Calculated properties

Al(CH₃CH(CH₂)CH₃)F₂ fragment on the aluminum-terminated RuAl(100) surface; optB88-vdW//rev-vdW-DF2 (remark: the same calculation in rev-vdW-DF2 missed its lab check); adsorption energy (negative if bound): -2.69 eV; formation energy (against Al(s), CH4(g), HF(g) and H2(g)): -3.11 eV
monoclinic HfO2 (P21/c), Mg on Hf's site, charge -2, C1 symmetry; HSE06 at r²SCAN's lattice; mean distance from Mg to 2 O neighbours (for the defect's Mg): 2.048 Å